Pr2Zr2O5S2 (I4/mmm) (+1.5% biaxial strain in the (001) plane) was studied in HSE, where its largest spin moment on one atom equals 1.904 μB.

Within mBEEF, NbGdO4 (C2/c, No. 15) is found to have a largest spin moment on one atom of 6.823 μB.

VSb3S8 (R-3m, No. 166) (using the VSb3Se8 cell parameters) was studied in HSE06+D3(BJ), where its largest spin moment on one atom equals 2.007 μB.

Within HSE, MnGeO4 (C2/m, No. 12) is found to have a largest spin moment on one atom of 2.829 μB.

CrAgRb2I6 (P-3m1, No. 164) was studied in r²SCAN0, where its largest spin moment on one atom equals 3.339 μB.

Within PBEsol+U, U3O8 (Cmmm, No. 65) (+2.25% biaxial strain in (010), no Poisson relaxation) is found to have a largest spin moment on one atom of 1.052 μB.

Within BEEF-vdW, MnS6F2 (C2/m, No. 12) (AFM stacking of FM (010) layers) is found to have a largest spin moment on one atom of 4.513 μB.

Within PBEsol+SOC, MnLiCs2Cl6 (Fm-3m, No. 225) is found to have a largest spin moment on one atom of 3.715 μB and a largest orbital moment on one atom, in size of 0.001 μB.

Within HSE, Au2Co2TeO6 (C2/m) is found to have a largest spin moment on one atom of 2.710 μB.

Within LDA, Pt7Mn (R-3m, No. 166) is found to have a largest spin moment on one atom of 3.701 μB.

Within vdW-DF-cx, MgV2O5 (Cmcm) (+1.2% uniaxial strain along [001]) is found to have a largest spin moment on one atom of 0.990 μB.

MnBaAs2O8 (C2/m, No. 12) was studied in HSE, where its largest spin moment on one atom equals 2.918 μB.

Within TASK, MnNb2O6 (P42/mnm) (on the lattice of CuNb2O6) is found to have a largest spin moment on one atom of 4.534 μB.

Within WC, PtNiLa2O6 (C2/m, No. 12) (FM configuration) is found to have a largest spin moment on one atom of 1.436 μB.

Within TM, Ag2NiPd9 (P4/mmm, No. 123) (-3% (001) biaxial strain) (remark: doubtful: the k-mesh, or the interpolation on it, may be too coarse) is found to have a largest spin moment on one atom of 0.911 μB.

Within HISS, CrMn2GeS6 (R3, No. 146) is found to have a largest spin moment on one atom of 3.943 μB.

MnAu2Ga (Fm-3m) was studied in r²SCAN, where its largest spin moment on one atom equals 4.142 μB, its shear modulus (Hill average) equals 11.59 GPa, its Young's modulus (Hill average) equals 33.69 GPa and its Poisson's ratio (Hill average) equals 0.453.

Within GGA-PBEsol, MnRh3Ga2 (P-3m1) (spins parallel) is found to have a largest spin moment on one atom of 3.573 μB, a density of states within about 0.4 eV of the Fermi level of 0.377 states/eV per atom and a spin polarisation near the Fermi level of 37.66 %.

double perovskite WCoCa2O6 (AFM stacking of FM (001) layers) was studied in GGA-PBEsol, where its largest spin moment on one atom equals 2.526 μB and its energy relative to the ferromagnetic start equals 32.70 meV per Co atom.

Ni3Pt2Mo3Mn2 (P4/mmm, No. 123) (+2% (110) biaxial strain) was studied in r²SCAN (remark: doubtful), where its largest spin moment on one atom equals 3.948 μB and its mean in-plane stress, positive in tension equals 4.588 GPa.

Within HSE, ReTe2Cl12 (P-1, No. 2) ([001] axis strained uniaxially by +1.2%) is found to have a largest spin moment on one atom of 2.551 μB.

RbCrSe2 (R-3m) (spins up-down-up-down) was studied in GGA-PBEsol, where its largest spin moment on one atom equals 2.877 μB and its energy relative to the parallel start equals 69.76 meV per Cr atom.

BaOsF6 (R-3) was studied in r²SCAN, where its largest spin moment on one atom equals 1.214 μB.

FeSbO4 (I41md) (spins alternating (001) planes) was studied in LDA, where its largest spin moment on one atom equals 3.694 μB.